Computed values

CZTS (I$\bar{4}$2m, no. 121), $\mathrm{Zr_{Sn}}$ center, 1 out of 4; r2SCAN+SOC; computed largest spacing between adjacent energy levels near the Fermi level: 0.619 eV; computed HOMO-LUMO energy gap ΔE$_{HL}$: 0.619 eV
MgInGaTe$_{4}$ (magnesium indium gallium telluride) (I$\bar{4}$, no. 82); B1WC; computed largest spacing between adjacent energy levels near the Fermi level: 2.173 eV; computed HOMO-LUMO energy gap ΔE$_{HL}$: 2.173 eV
RbMgBiCl$_{6}$ (rubidium magnesium bismuth chloride) (P312, no. 149), $\mathrm{H_{i}}^{0}$ center, 27-site supercell; HSE06 hybrid DFT; computed largest spacing between adjacent energy levels near the Fermi level: 2.473 eV; computed HOMO-LUMO energy gap ΔE$_{HL}$: 1.898 eV; net spin magnetisation per cell: 1 μB; maximum spin magnetic moment on a single atom: 0.457 μB
chalcopyrite CuGaTe2 (I-42d), Sb substituting for Ga, 1 in 10; r2SCAN meta-GGA; computed largest spacing between adjacent energy levels near the Fermi level: 0.704 eV; computed HOMO-LUMO energy gap ΔE$_{HL}$: 0.704 eV [experiment: undoped CuGaTe2 (chalcopyrite, I-42d): band gap = 1.23 eV]